Q: What does r2SCAN meta-GGA give for Sc₂BAlN₄ in P3m1, No. 156?
A: The lowest zone-center optical phonon frequency (negative if imaginary) is -225.4 cm^-1.

Q: What does DFT (PBEsol) give for stannite copper cadmium tin sulphide (+1.2% uniaxial strain along [001])?
A: The lowest zone-center optical phonon frequency (negative if imaginary) is 60.67 cm^-1.

Task: estimate the r2SCAN meta-GGA result for Pb7Sn3 in C2/m.
Answer: lowest zone-center optical phonon frequency (negative if imaginary) 19.66 cm^-1

Q: What does rVV10 give for CuAgS₄O₁₀ in P1̄, No. 2 (on the lattice of CuAgSe4O10)?
A: The lowest zone-center optical phonon frequency (negative if imaginary) is 43.99 cm^-1.

Task: estimate the r2SCAN meta-GGA result for CaSn3Se4 in Cmmm.
Answer: lowest zone-center optical phonon frequency (negative if imaginary) -45.98 cm^-1

Q: What does DFT (PBEsol) give for GaAlNP in R3m, No. 160?
A: The lowest zone-center optical phonon frequency (negative if imaginary) is 115.2 cm^-1.

Q: What does DFT (PBEsol) give for Rb₂SBr₄I₂ in C2/m, No. 12?
A: The lowest zone-center optical phonon frequency (negative if imaginary) is 17.32 cm^-1.

Q: What does DFT (PBEsol) give for Zn₃S₂Te in I4̄m2, No. 119 (-0.5% uniaxial strain along [001])?
A: The lowest zone-center optical phonon frequency (negative if imaginary) is 62.85 cm^-1, the Tr(κL)/3 at 300 K is 12.07 W m⁻¹ K⁻¹, the in-plane (⊥ c) lattice thermal conductivity at 300 K is 13.95 W m⁻¹ K⁻¹ and the isotopically pure lattice thermal conductivity κ_pure at 300 K, averaged over x, y and z is 12.74 W m⁻¹ K⁻¹.

Q: What does PET-OMAD-S (machine-learned potential) give for KYS₂ in R3̄m, No. 166 (+1% biaxial strain in the (11-20) plane)?
A: The lowest zone-center optical phonon frequency (negative if imaginary) is 96.05 cm^-1.

Q: What does DFT (PBEsol) give for RhCo₇ in Fm3̄m, No. 225?
A: The lowest zone-center optical phonon frequency (negative if imaginary) is 101.9 cm^-1.

Q: What does HSE06 hybrid DFT give for Ga5P4Sb in Imm2 (-0.5% biaxial strain in the (100) plane)?
A: The lowest zone-center optical phonon frequency (negative if imaginary) is 64.11 cm^-1.

Task: estimate the r2SCAN meta-GGA result for WAs2 in C2/m (+1% biaxial strain in the (001) plane, other dimensions held).
Answer: lowest zone-center optical phonon frequency (negative if imaginary) 116.9 cm^-1

Task: estimate the r2SCAN meta-GGA result for YSc5WO12 in P1 (-2% biaxial strain in the (001) plane).
Answer: lowest zone-center optical phonon frequency (negative if imaginary) 133.2 cm^-1, average high-frequency dielectric constant 4.708 and long-wavelength refractive index n∞ averaged over polarisation directions 2.170

Q: What does DFT (PBEsol) give for vanadium(V) sulfide (V₂S₅) in C2/c, No. 15 (on the lattice of Ta2S5)?
A: The lowest zone-center optical phonon frequency (negative if imaginary) is 60.84 cm^-1.

Q: What does MACE-MPA-0 (machine-learned potential) give for SrCuAgSnSSe3 in P1?
A: The lowest zone-center optical phonon frequency (negative if imaginary) is 27.06 cm^-1.

Task: estimate the r2SCAN meta-GGA result for CdZn₃S₃Te in P3m1, No. 156 (+1.5% uniaxial strain along [1-100], other dimensions held).
Answer: lowest zone-center optical phonon frequency (negative if imaginary) 40.01 cm^-1